Crystal & Space group & System & Functional & Remark & Result \\
\hline
indium gallium aluminum nitride (InGaAlN$_3$) & P6$_3$mc, #186 & - & PET-OMat-S (machine-learned potential) & - & bulk modulus 153 GPa \\
Sr$_2$CaGeO & P4/mmm, #123 & - & GGA-PBEsol & doubtful: the cell and its end members may not have kept one structure & energy of mixing from Ca3GeO and Sr3GeO in the Pm-3m structure 19.35 meV/atom \\
Mg$_4$Se$_7$O & R3, #146 & - & GGA-PBEsol & - & hole mass (harmonic mean over directions) 0.653 m_e; shear modulus (Hill average) 18.69 GPa; Young's modulus (Hill average) 50.34 GPa; highest zone-centre vibration of the computed cell 487.7 cm⁻¹; energy of mixing from MgO2 and MgSe2 in the Pa-3 structure 38.25 meV/atom; Poisson's ratio (Hill average) 0.347 \\
Hf$_3$Pt$_2$SSe$_9$ & P3m1, #156 & - & optB88-vdW & - & theoretical band gap 0.3 eV \\
CsPS$_2$ & R$\bar{3}$m, #166 & - & GGA-PBEsol & - & elastic constant C13 27.81 GPa; elastic constant C33 118.2 GPa; elastic constant C44 32.21 GPa; Poisson's ratio (Hill average) 0.216; longitudinal speed of sound in a polycrystal 4.862 km/s; transverse speed of sound in a polycrystal 2.925 km/s \\
potassium tin tungsten oxide (K$_2$SnWO$_6$) & Fm$\bar{3}$m, #225 & - & HSE & - & volume 13 Å³/atom \\
Sc5Co4Ni & P4/mmm & +2.4% uniaxial strain along [100], other dimensions held & LDA & - & net magnetic moment 0.0 μB/atom \\
intermetallic Mn$_2$InGa & P4/mmm, #123 & - & SCAN+rVV10 & - & density of states within about 0.2 eV of the Fermi level 0.687 states/eV per atom; mean Fermi velocity 3.882 10⁵ m/s; spin polarisation near the Fermi level -52.68 %; largest spin moment on one atom 3.511 μB \\